Calculated properties

Ru3Ga (100) surface (I4/mmm, tetragonal), 5.6 Å slab by GGA-PBEsol → N(E) within ~0.2 eV of EF 1.537 states/eV per atom
Au2O3 (Fdd2, orthorhombic) by SevenNet-0+D3(BJ) (machine-learned potential) → formation energy per atom -0.1 eV per atom [measured: formation enthalpy -3 kcal/mol, or -0.026 eV/atom]